According to transition-state theory on HSE06-D3(BJ)//r²SCAN+rVV10, the reaction O-H* + Ru(tmm)(CO)3 → O-Ru(CO)3(tmm·H)* (Ru(tmm)(CO)3 = tricarbonyl(trimethylenemethane)ruthenium) at a full inhibitor layer of (dimethylamino)trimethylsilane (bound by SiMe3(NMe2) + H* → SiC3H9* + C2H7N; 3.4 per nm²), less one molecule per cell, on (OH + H)/Si(100)-(2×1) (1 OH and 1 H per dimer, all OH on the same side of the row) (10 Pa gas pressure, 1.18 nm² cell) (remark: not checked against measurements; with estimated vibrations) has a log10 of the forward rate constant from the adsorbed state (s⁻¹) at 250 °C of -3.8.
According to transition-state theory on r²SCAN+rVV10, RuO4 adsorbed on a full inhibitor layer of octylphosphonic acid (bound by OctPO3H2 → PC8H18O3* + ½ H2; 5.4 per nm²), less one molecule per cell, on Cu(111) (clean surface) (10 Pa gas pressure, 1.48 nm² cell) (remark: not checked against measurements; it binds more strongly between the inhibitors; the reference layer relaxed to a lower form; with estimated vibrations) has a log10(θ) at adsorption-desorption equilibrium for the intact molecule, 250 °C, reactions ignored of -6.3.
At the transition-state theory on HSE06-D3(BJ)//r²SCAN+rVV10 level, the reaction O-H* + HfCp(OMe)3 → O-Hf(OMe)3* + CpH (HfCp(OMe)3 = (cyclopentadienyl)trimethoxohafnium) at a full inhibitor layer of aniline (bound by aniline + OH* → C6H6N* + H2O; 4.2 per nm²), less one molecule per cell, on amorphous HfO2 with 6.7×10¹⁴ OH/cm² (10 Pa gas pressure, 1.19 nm² cell) (remark: not checked against measurements; a higher saddle may lie on the way; one patch of a glass that a learned potential made; the top may be a constrained point on the way into the layer; with estimated vibrations) shows a lg(r_net / s⁻¹) per site, competing pathways excluded, T = 150 °C of -8.2, a lg(r_net / s⁻¹) per site, competing pathways excluded, T = 250 °C of -8.4 and a lg(r_net / s⁻¹) per site, competing pathways excluded, T = 350 °C of -8.5.
According to r²SCAN+rVV10, the reaction Co(C5H5)* + H2 → CoH* + CpH on methylated amorphous SiO2 (a model of SiOCH), with 2.8 Si-CH3 and 1.4 OH per nm², carrying the product of O-H* + CoCp2 → O-Co(C5H5)* + CpH (supercell area of 1.45 nm²) (remark: one patch of a glass that a learned potential made; the precursor's own reaction is doubtful; the slab may have a lower form) has a zero-point energy difference between the transition state and the separated reactants of 0.15 eV.
According to transition-state theory on optB88-vdW//r²SCAN+rVV10, the reaction MoO2Cl2 → MoO2Cl* + Cl* at a full inhibitor layer of (dimethylamino)trimethylsilane (bound by SiMe3(NMe2) → SiC3H9* + C2H6N*; 1.1 per nm²) on Mo(110) surface covered by half a monolayer of oxygen on triply coordinated sites in a (2×1) pattern (10 Pa gas pressure, 1.82 nm² cell) (remark: not checked against measurements; from a constrained structure, not a true saddle; the inhibitors move aside, over an unknown barrier; with estimated vibrations) has an Arrhenius activation energy Ea with the adsorbed state as initial state, T = 400 °C of 0.20 eV, a log10 of the forward rate constant from the adsorbed state (s⁻¹) at 400 °C of 11.7, a log kb (base 10, backward reaction, s⁻¹) at 400 °C of 12.2 and a log10 of the one-way (forward) rate per site in s⁻¹ at 400 °C, with no reverse reaction of 4.2.
According to r²SCAN+rVV10, the reaction [C4H9S]* + InCp → C5H5* + [C4H9S]In (InCp = (cyclopentadienyl)indium) at a full inhibitor layer of butanethiol (bound by BuSH → C4H9S* + ½ H2; 5.6 per nm²) on clean TiN (100) facet (supercell area of 1.78 nm²) (remark: not checked against measurements; from a constrained structure, not a true saddle; the reference layer relaxed to a lower form) has an ETS relative to the separated reactants of 3.33 eV and an energy barrier with respect to the adsorbed state of 3.60 eV.
According to transition-state theory on r²SCAN+rVV10, dimethylbis(methylcyclopentadienyl)hafnium adsorbed on bare TiSi2(001) in the C54 phase (10 Pa gas pressure, 1.57 nm² cell) (remark: not checked against measurements; includes a rearrangement of the surface; the slab has a lower form) has a log10(θ) at adsorption-desorption equilibrium for the intact molecule, 250 °C, reactions ignored of 0.0.
At the transition-state theory on optB88-vdW//r²SCAN+rVV10 level, the reaction Ru(EtCp)2 → C14H17Ru* + H* (by C-H scission; Ru(EtCp)2 = bis(ethylcyclopentadienyl)ruthenium) at a full inhibitor layer of pinacolborane (bound by HBpin → BC6H12O2* + ½ H2; 2.5 per nm²), less one molecule per cell, on Ru(0001) (clean surface) (10 Pa gas pressure, 1.57 nm² cell) (remark: not checked against measurements; a spectator ligand has slipped on or left its metal; an unconfirmed saddle; assumes that the H is carried off; with estimated vibrations) shows a lg(r_net / s⁻¹) per site, competing pathways excluded, T = 150 °C of 4.1, a lg(r_net / s⁻¹) per site, competing pathways excluded, T = 250 °C of 3.5 and a lg(r_net / s⁻¹) per site, competing pathways excluded, T = 350 °C of 2.8.